{"compound": "C substituting for O, with F added, near the a-HfO₂/a-In₂O₃ interface", "system": "2.3 Å into the amorphous In2O3 from interface 1", "method": "r²SCAN", "remark": "one site in one model; shallow levels aren't counted; includes a wider rearrangement of the stack", "charge state stable throughout the band gap of amorphous In₂O₃ [e]": 5}